Computed values

When NiCo₂Fe (P4/mmm) is calculated with LDA, the lowest zone-center optical phonon frequency (negative if imaginary) is 203.9 1/cm.